| Crystal | Space group | Functional | Remark | Result |
|---|---|---|---|---|
| LiNbO3-type MgTiO3 | R3c | r2SCAN+D3(BJ) | - | hole effective mass (harmonic mean over directions) 1.957 m_0 |
| Pt2ZnBaO6 | Amm2 | DFT (r2SCAN) | doubtful | hole effective mass (harmonic mean over directions) 3.632 m_0 |
| Al3P2As | Imm2 | MVS | - | hole effective mass (harmonic mean over directions) 0.405 m_0 |
| AlCdScO4 | R3m | DFT (r2SCAN) | doubtful | hole effective mass (harmonic mean over directions) 2.850 m_0 |
| Zn6CdSe7 | R3m | DFT-PBEsol | - | hole effective mass (harmonic mean over directions) 0.336 m_0; G_VRH 25.93 GPa; VRH-averaged elastic modulus E 68.33 GPa; elastic stiffness constant C11 102.3 GPa; elastic stiffness constant C12 43.92 GPa |
| AlGa2In3As6 | Pmm2 | r2SCAN+D3(BJ)-ATM | - | hole effective mass (harmonic mean over directions) 0.119 m_0 |
| ordered MgSe0.4Te0.6 | R3m | DFT-PBEsol | - | hole effective mass (harmonic mean over directions) 0.505 m_0 |
| NiRbSbF6 | P3 | DFT-PBEsol | doubtful | hole effective mass (harmonic mean over directions) 7.187 m_0 |
| RhAlCl6 | C2 | rVV10 | doubtful | hole effective mass (harmonic mean over directions) 2.295 m_0 |
| InAuTi | F-43m | DFT-PBEsol | - | hole effective mass (harmonic mean over directions) 0.961 m_0; G_VRH 46.16 GPa; VRH-averaged elastic modulus E 122.7 GPa; elastic stiffness constant C11 164.9 GPa; elastic stiffness constant C12 96.55 GPa |
| ordered Cd0.2Zn0.8O | I-4m2 | mTASK | - | hole effective mass (harmonic mean over directions) 0.611 m_0 |
| Ba2LaTaSe6 | R-3 | r2SCAN+D3(BJ) | - | hole effective mass (harmonic mean over directions) 0.363 m_0 |